DFT results

formula & space group & system & method & remark & result \\
\hline
orthorhombic ZnSn₃O₄ & Pmm2 & neutral Sn monovacancy (VSn) (site 1 of 2), 32-atom supercell, referenced to the pure elements & PBE+D3(BJ) & - & formation energy 2.23 eV \\
rhombohedral GaInS₃ & R3c & (112̄0) slab, film 6.4 angstroms in thickness & r²SCAN & - & average distance from each atom to its closest neighbor 2.317 angstrom; film thickness (nucleus to nucleus) 5.765 angstrom; shortest nearest-neighbor distance 2.196 angstrom \\
Al3As2Bi & I-4m2 & - & GGA-PBEsol & - & formation energy from the elements -0.21 eV/atom \\
cubic Hf₄C₃N & Pm3̄m & P replacing C (PC), 1/12 substitution & MACE-MPA-0 (machine-learned potential) & - & ΔE_sub 1.16 eV \\
ferrite (elemental iron) & - & (111) slab, film 9.8 angstroms in thickness & GGA-PBE & - & density of states N(E) averaged over approximately E_F ± 0.2 eV 1.161 states/eV per atom; spin polarisation near the Fermi level 8.84 %; largest local spin magnetic moment μ_spin 2.803 μ_B \\
monoclinic Al₅Cu₃Ag₂ & C2/m & (010) slab, film 6.2 angstroms in thickness & GGA-PBEsol & - & E_vac − E_F 4.64 eV \\
GaAu & - & (001) slab, about 13 Å thick, with aluminum in place of the outermost gallium & RPBE & - & E_vac − E_F 4.17 eV \\
tetragonal VTiO₄ & I4̄m2 & - & GGA-PBEsol & - & a 3.743 angstrom; c 9.365 angstrom; ρ_calc 4.122 g/cm³; average distance from each atom to its closest neighbor 1.909 angstrom; mean nearest-neighbour (NN) distance of titanium for a coordination number of 6 1.946 angstrom \\
orthorhombic NiFeCeSi & Cmcm & (001) slab, film 6.0 angstroms in thickness & GGA-PBE & doubtful & average distance from each atom to its closest neighbor 2.417 angstrom; film thickness (nucleus to nucleus) 4.114 angstrom; shortest nearest-neighbor distance 2.242 angstrom \\
tetragonal Pd₂PtFe₃ & P4/mmm & (110) slab, film 3.8 angstroms in thickness & GGA-PBE & - & average distance from each atom to its closest neighbor 2.550 angstrom; film thickness (nucleus to nucleus) 1.940 angstrom; shortest nearest-neighbor distance 2.482 angstrom \\
rhombohedral CeBaO₂F₂ & R3m & - & GGA-PBE & doubtful & hole conductivity effective mass (directional harmonic mean) 8.107 mₑ \\
monoclinic ZrHf₄N₅ & Cm & neutral Hf monovacancy (VHf) (site 2 of 4), 30-atom supercell, referenced to the pure elements & SevenNet-0 (machine-learned potential) & - & formation energy 2.23 eV \\
Fe2O3 & R-3c & (0001) surface, 6.6 Å film & GGA-PBEsol & - & average distance from each atom to its closest neighbor 1.837 angstrom; film thickness (nucleus to nucleus) 5.163 angstrom; shortest nearest-neighbor distance 1.802 angstrom \\
trigonal Al₃Cu₂ & P3̄m1 & Sn replacing Al (SnAl) (11-fold site), 16.7% Sn substitution & LDA & - & density of states N(E) averaged over approximately E_F ± 0.4 eV 0.335 states/eV per atom \\
In2TeSe & P63mc & sheet, 3 layers & r2SCAN+D3(BJ) & - & average distance from each atom to its closest neighbor 2.741 angstrom; thickness between the outermost atoms 22.87 angstrom; average interlayer spacing 8.723 angstrom \\
rhombohedral ZnCd₃SSe₃ & R3m & neutral Cd monovacancy (VCd), 32-atom supercell & GGA-PBE & - & mean outward displacement of first-shell atoms from the defect site -0.141 angstrom; greatest distance moved by any host atom 0.199 angstrom \\